When Si on C's site near the interface of SiO2 on 4H-SiC(11-20) (2.0 Å into the 4H-SiC from interface 2, at a site bonded to 4 Si) is calculated with r2SCAN meta-GGA (remark: one site in one model; a metastable level in HSE06; includes a wider rearrangement of the stack; not converged with the cell's size; its depth differs with its charge; the same calculation in HSE06 missed its lab check), the transition level above valence band of 4H-SiC (+2/+1) is 1.01 eV.